First-principles data

the reaction CHCHC(O)CCHC* → CCHC(O)CCHC* + H* on Mo(110) | RPBE//rev-vdW-DF2 (remark: not checked against measurements) | ΔrE for separately adsorbed species -0.32 eV
amorphous HfO2 with 6.7×10¹⁴ OH/cm², reaction O-H* + Hf(MeCp)2Me(OMe) → O-Hf(MeCp)2Me* + MeOH (Hf(MeCp)2Me(OMe) = methoxo(methyl)bis(methylcyclopentadienyl)hafnium) at a full inhibitor layer of trimethoxy(propyl)silane (bound by Si(nPr)(OMe)3 + H* → SiC5H13O2* + CH4O; 2.5 per nm²), less one molecule per cell,, 1.19 nm² of surface per supercell | HSE06-D3(BJ)//r²SCAN+rVV10 (remark: not checked against measurements; one patch of a glass that a learned potential made; the separated products may be too high) | reaction energy including product desorption, relative to the separated reactants 0.93 eV
pristine Ru(0001), reaction [C2H3O2]* + HfCp2Cl2 → Cl* + [C2H3O2]Hf(C5H5)2Cl* (HfCp2Cl2 = dichlorobis(cyclopentadienyl)hafnium) at a full inhibitor layer of acetic acid (bound by AcOH → C2H3O2* + ½ H2; 7.6 per nm²), less one molecule per cell,, 1.57 nm² of surface per supercell | rev-vdW-DF2//r²SCAN+rVV10 (remark: not checked against measurements) | reaction energy from the separated reactants to the adsorbed products -0.61 eV
the reaction OH* → H* + O* on Si-terminated tetragonal MoSi2(112) precovered with 14.5 O per nm², 1.24 nm² cell | rev-vdW-DF2 (remark: not checked against measurements; the surface itself rearranges; the layer rearranges into a lower form than its reference; the layer has a lower arrangement that the search missed; may include a further rebuilding of the surface) | ΔrE for separately adsorbed species -0.39 eV
SiHBr* → SiBr* + H* on W(110) | rev-vdW-DF2 (remark: not checked against measurements) | ΔrE for separately adsorbed species -0.50 eV
elementary step Ti(C6H6)(NH2)* → Ti(NH2)* + C6H6* on TiN(100) with mixed N/Ti termination | optB88-vdW//rev-vdW-DF2 (remark: this method puts whole depositions too far uphill) | ΔrE for separately adsorbed species 1.59 eV
a-Si3N4 surface bearing 4.3 NH2 groups and 4.3 NH groups per nm², reaction N-H* + Ru(tmm)(CO)3 → N-Ru(CO)3(tmm·H)* (Ru(tmm)(CO)3 = tricarbonyl(trimethylenemethane)ruthenium) at a full inhibitor layer of dichlorodimethylsilane (bound by SiMe2Cl2 + H* → SiC2H6Cl* + HCl; 2.6 per nm²), less one molecule per cell,, 1.16 nm² of surface per supercell | rev-vdW-DF2//r²SCAN+rVV10 (remark: not checked against measurements; its edge-sharing tetrahedra may be unusually reactive; one patch of a glass that a learned potential made; the slab has a lower form) | reaction energy from the separated reactants to the adsorbed products 0.20 eV
amorphous SiO2 with 4.1 OH per nm², reaction iPrOH → OiPr* + H* (by O-H scission, opening one of the surface's Si-O bonds; iPrOH = isopropanol), 1.45 nm² cell | HSE06-D3(BJ)//r²SCAN+rVV10 (remark: not checked against measurements; one patch of a glass that a learned potential made; the slab has a lower form) | reaction energy from the separated reactants to the adsorbed products -0.81 eV
amorphous hydrogenated silicon carbide (a-SiC:H) containing 42 at.% hydrogen (Si40C44H60 model), reaction Si-Si + H2 → Si-H + H-Si of one molecule with one Si-Si bond, minimum from a search over such bonds | r²SCAN+rVV10 (remark: this method missed its lab check on reaction energies; the glass is a bond-switching model) | net reaction energy E_rxn (reference: molecule in vacuum and empty glass matrix, negative values favorable) -0.83 eV
reaction Al(N(CH3)2)2(Cp)* → Al(N(CH3)2)(Cp)* + N(CH3)2* on Al-terminated γ-TiAl(110) | r²SCAN+rVV10//rev-vdW-DF2 (remark: this method puts whole depositions too far uphill; the slab's lower magnetic state isn't used) | ΔrE for separately adsorbed species -0.32 eV
the reaction SiHCl3* → SiCl3* + H* on Si-terminated C49-TiSi2(021) (axes a < c < b) | optB88-vdW//rev-vdW-DF2 (remark: not checked against measurements) | ΔrE for separately adsorbed species -0.80 eV
decomposition CH2C* → CHC* + H* over MnP-structured RhSi (011), Si termination, axes b < a < c | optB88-vdW//rev-vdW-DF2 (remark: not checked against measurements) | ΔrE for separately adsorbed species 0.20 eV
bare Si0.5Ge0.5(100), with buckled dimers (p(2×2)), reaction BCl3 → BCl2* + Cl*, 1.22 nm² cell | HSE06-D3(BJ)//r²SCAN+rVV10 (remark: not checked against measurements; one random arrangement of the alloy) | reaction energy from the separated reactants to the adsorbed products -2.05 eV
the reaction Al(N(CH3)3)* → Al* + N(CH3)3* on Rh(111) precovered with 11.9 AlF per nm², 1.01 nm² cell | r²SCAN+rVV10//rev-vdW-DF2 (remark: this method puts whole depositions too far uphill; the layer rearranges into a higher form than its reference, and a lower one may exist; the search may have missed a lower arrangement of the layer; the slab's lower magnetic state isn't used) | ΔrE for separately adsorbed species 0.16 eV
bond cleavage in MoO2Br* yielding MoOBr* and O* on the Mo/N-terminated (001) facet of β-phase Mo2N | rev-vdW-DF2 (remark: this method puts whole depositions too far uphill) | ΔrE for separately adsorbed species 0.24 eV
AlN(0001), with NH2 on three in four of the top Al atoms and NH3 on the rest, reaction BuPO3H2 → PC4H10O3* + H* (BuPO3H2 = butylphosphonic acid), 1.00 nm² cell | ωB97M-V//r²SCAN+rVV10 (remark: not checked against measurements; the polar slab has an unscreened field) | reaction energy from the separated reactants to the adsorbed products -1.51 eV
conversion of the ring species cyclo[CH(O)CH2CH2CHCHCH2CH2CH]* to cyclo[C(O)CH2CH2CHCHCH2CH2CH]* with release of H* onto Cu(111) | r²SCAN+rVV10//rev-vdW-DF2 (remark: not checked against measurements) | ΔrE for separately adsorbed species -0.40 eV